DFT results

| Compound | Space group | System | Method | Result | measured |
|---|---|---|---|---|---|
| BaZn₂P₂O₈ | P2₁/c, No. 14 | - | r²SCAN | theoretical density 3.96 g/cm3; energy relative to competing phases -35 meV/atom; cohesive energy (E_coh) 5.16 eV/atom | - |
| Hf₅ScN₆ | C2/m, No. 12 | - | linear response in r²SCAN | λ 0.70 | - |
| BiCaLi (102) | Pnma, No. 62 | - | r²SCAN+rVV10 | surface formation energy 0.78 J/m^2 | - |
| Mo₄Gd₄O₁₁ | Pbam, No. 55 | - | r²SCAN+U | magnetic moment per atom 0.00 Bohr magnetons per atom | - |
| Si₂S | Cmcm, No. 63 | - | r²SCAN+D4 | bulk modulus K 37 GPa | - |
| scheelite-type hafnium(IV) silicate | - | - | HSE | calculated bandgap 6.73 eV | HfSiO4 (amorphous): band gap 6.0 eV |
| SnGa₄Sb₂Te | I4̄2m, No. 121 | - | HSE06+D3 | mean atomic volume 28.1 Å³ per atom | - |
| Ga₃NiSc | Pnma, No. 62 | - | r²SCAN | mean atomic volume 15.8 Å³ per atom | - |
| FeTi₂O₁₀P₂ | P2₁/c, No. 14 | element: Fe | PBEsol+U+V (U and V by linear response) | highest PBEsol+U+V on-site magnetic moment 3.47 Bohr magnetons | - |
| Cu2ZnIn2S5 | Cm | - | HSE | calculated minimum direct energy gap 1.20 eV; calculated band gap with SOC 1.20 eV | - |
| dithorium tricarbide | I4̄3d, No. 220 | - | r²SCAN | modulus of rigidity (G) 87 GPa; tensile modulus 219 GPa | - |
| PdNiLa₃ | C2/m, No. 12 | - | r²SCAN+rVV10 | modulus of rigidity (G) 14 GPa; tensile modulus 37 GPa | - |
| BaC₆ | P6₃/mmc, No. 194 | - | r²SCAN | theoretical density 4.07 g/cm3; energy relative to competing phases -27 meV/atom; cohesive energy (E_coh) 6.96 eV/atom; density of states at the Fermi level 0.21 per eV per atom | - |
| La₄SbTe₂ | I4̄2d, No. 122 | - | GGA-PBEsol | ΔEf -1.31 eV/atom | - |
| zirconium tin carbide MAX phase (0001) | - | - | r²SCAN | surface formation energy 1.88 J/m^2 | - |
| SmZnSn | P63/mmc | - | r²SCAN | bulk modulus K 69 GPa | - |
| Cd₂Si₂As₃P | C2, No. 5 | - | an optimally tuned hybrid (PBE-based) | tuned short-range exact-exchange admixture 24.8 %; spread Ω of the Wannier function used in the optimal tuning 3.51 Å² | - |
| MnZrSi₂ (103) | Immm, No. 71 | - | r²SCAN | surface formation energy 1.83 J/m^2 | - |
| Ti₈GaN₄ (130) | I4/m, No. 87 | - | r²SCAN | E_vac − EF 3.60 eV | - |
| Nb₅Te₂ | I4/mmm, No. 139 | - | rev-vdW-DF2 | ΔEf -0.22 eV/atom | - |
| hexagonal Bi₂Ge₂Te₅ | P3̄m1, No. 164 | - | the RPA on parting layers (on PBEsol's orbitals, with r²SCAN+D4's spacing and relaxation) | exfoliation energy in the random phase approximation 16.0 meV/Å^2 | - |
| BiPb₄Tl₃ | Pmna, No. 53 | - | r²SCAN+rVV10, with independent particles | extinction coefficient k of the film at 193 nm 1.74; n_film(193 nm) 0.40; film thickness required to reach an optical density of 3 at 193 nm 69 nm | - |
| L21 Ni₂MgSb | - | - | r²SCAN | intrinsic resistivity at 300 K 19.3 micro-ohm cm | - |
| ordered Mg₀.₅Zn₀.₅Te | P4̄m2, No. 115 | - | r²SCAN | lattice thermal conductivity along the most conductive direction at room temperature (BTE, r2SCAN) 12.52 W/mK | - |